First-principles data

TiTaNbMo6 [Fmm2, #42], (100) surface plane, film thickness 9.1 Å
functional: HSE06
remark: doubtful: it includes the strain energy of another functional's geometry
surface energy: 2.85 J/m2